formula  space group  system  method  remark  electron effective mass [electron masses]
trigonal PbMgSeTe  P3m1, trigonal  at 3 GPa  WC  doubtful  0.38